DFT results

Calculations on the (110) facet of chalcopyrite MgSnAs2 (4.3 Å slab) with PBEsol yield a surface energy of 0.54 J/m2.
Calculations on the (100) facet of Mg3NP (space group Pnma, #62) (5.9 Å slab) with PET-OMAD-S (machine-learned potential) yield a surface energy of 1.05 J/m2.
With SCAN, we obtain for the (11-20) facet of ordered HgS0.5Se0.5 (space group P3m1, #156) (8.5 Å slab) (remark: doubtful: it includes the strain energy of another functional's geometry) a surface energy of 0.14 J/m2.
With PET-MAD-S 1.6+D3(BJ) (machine-learned potential), we obtain for the (100) facet of titanium dioxide-II (4.6 Å slab) a surface energy of 1.64 J/m2. Experiment gives TiO2 (rutile, P42/mnm) a mean surface energy of 2.2 J/m² (surface enthalpy).
Calculations on the (100) facet of CoAuSi2 (space group Pmn21, #31) (5.2 Å slab) with r²SCAN+rVV10 yield a surface energy of 1.68 J/m2.
Calculations on the (11-20) surface of CSi3 (space group R3m) (6.8 Å film) with PBEsol yield a surface energy of 1.19 J/m2.
Calculations on the (100) facet of ordered Mg0.4Cd0.2Hg0.4S (space group I-4m2, #119) (4.1 Å slab) with LDA (remark: doubtful: the cells may differ in a second way, such as a distortion that only some of them made, so their differences needn't come from the stated change) yield a surface energy of 0.45 J/m2.
Calculations on the (001) facet of orthorhombic nickel germanide (8.6 Å slab) with PBEsol yield a surface energy of 1.69 J/m2.
Calculations on the (001) facet of Ba2CuO3 (space group Immm, #71) (12.9 Å slab) with PBE yield a surface energy of 0.46 J/m2.
Calculations on the (001) facet of monteponite (cadmium oxide) (14.1 Å slab) with r²SCAN+D3(BJ) (remark: doubtful: it includes the strain energy of another functional's geometry) yield a surface energy of 0.97 J/m2. Measurements on CdO (Fm-3m) find a mean surface energy of 0.5 J/m² (rough surface enthalpy from heat of dissolution of powder, heat of solution calorimetry).
With PET-OMAD-S (machine-learned potential), we obtain for the (0001) facet of Li3Ga2 (space group R-3m, #166) (13.8 Å slab) a surface energy of 1.77 J/m2.
With PBEsol, we obtain for the (110) facet of 3C-aluminum nitride (7.7 Å slab) a surface energy of 2.43 J/m2.
With EAM (force field), we obtain for the (11-20) surface of AgCuAl2 (space group P-6m2) (5.7 Å film) a surface energy of 1.25 J/m2.
With PBEsol, we obtain for the (100) surface of ZrTiO4 (space group I-4m2) (5.9 Å film) (remark: doubtful: it includes the strain energy of another functional's geometry) a surface energy of 0.77 J/m2.
Calculations on the (11-20) facet of ordered Sc0.5In0.5N (space group R-3m, #166) (6.5 Å slab) with PBE (remark: doubtful: it includes the strain energy of another functional's geometry) yield a surface energy of 1.95 J/m2.
With PBEsol, we obtain for the (0001) surface of rhombohedral Bi (space group R-3m) (7.8 Å film) a surface energy of 0.28 J/m2. In the lab, Bi (phase not stated) shows a mean surface energy of 0.55 J/m² (523 K, approximate value).